DFT results

## cubic Rb₂NaCdF₆ [Fm3̄m]
PET-MAD-S 1.6 (machine-learned potential) results
bulk modulus: 39 GPa